DFT results

Calculations on AuP3O8 (C2/m) with GGA-PBEsol yield a long-wavelength refractive index (mean over directions) of 1.724 and an onset of strong absorption (10 per μm) of 5.788 eV.
Calculations on Zn$_{2}$CdMgO$_{4}$ (No. 6) (-1% biaxial strain in the (010) plane) with GGA-PBEsol (remark: doubtful) yield a long-wavelength refractive index (mean over directions) of 2.254.